At the rVV10 level, H$_{3}$SBr (R3m, No. 160) (uniaxial strain ε = +3% along [1-100]) shows a lowest zone-center optical phonon frequency (negative if imaginary) of 112.1 cm-1.
At the r2SCAN level, Hf$_{3}$TiN$_{3}$ (R3m, No. 160) shows a lowest zone-center optical phonon frequency (negative if imaginary) of 44.39 cm-1.
According to HSE06, Z-phase TaCrN (P4/nmm) has a lowest zone-center optical phonon frequency (negative if imaginary) of 113.9 cm-1.
According to SOGGA, CsHF (C2/m, No. 12) has a lowest zone-center optical phonon frequency (negative if imaginary) of 35.96 cm-1, a mean clamped-ion dielectric constant of 2.218 and an isotropically averaged refractive index n(λ → ∞) of 1.489.
According to PET-OMat-S (machine-learned potential), MgVO3 (Cmcm) (+1.6% biaxial strain in the (100) plane) has a lowest zone-center optical phonon frequency (negative if imaginary) of 103.1 cm-1.
According to HSE06, W$_{2}$NbB$_{2}$ (P4/mbm, No. 127) has a lowest zone-center optical phonon frequency (negative if imaginary) of 88.16 cm-1.
At the PBEsol level, K$_{2}$YBiS$_{4}$ (P2/m, No. 10) (+2.25% strain along [100], no Poisson relaxation) shows a lowest zone-center optical phonon frequency (negative if imaginary) of 58.88 cm-1.
According to r2SCAN+D3(BJ), TaNbO$_{2}$Br$_{4}$I$_{2}$ (Cm, No. 8) has a lowest zone-center optical phonon frequency (negative if imaginary) of -122.6 cm-1.
According to MACE-MPA-0 (machine-learned potential), Y3LuB4 (Cm) (-1.6% biaxial strain in the (001) plane) has a lowest zone-center optical phonon frequency (negative if imaginary) of 77.39 cm-1.
At the SOGGA level, Sn2GeSi (P-4m2) shows a lowest zone-center optical phonon frequency (negative if imaginary) of 54.47 cm-1.
According to HSE06, NiCu$_{2}$Sn$_{2}$ (P-6m2, No. 187) (+3.6% [1-100]/[0001] shear strain) has a lowest zone-center optical phonon frequency (negative if imaginary) of 84.45 cm-1.
According to MACE-MPA-0 (machine-learned potential), SrAgO$_{2}$ (Cmmm, No. 65) has a lowest zone-center optical phonon frequency (negative if imaginary) of 49.99 cm-1.